| compound | symmetry | case | functional | calculated VBM–CBM gap [eV] |
|---|---|---|---|---|
| Ir₃Ta | Pm-3m, No. 221 | lattice fixed to that of HfIr₃ | PBE | 0.00 |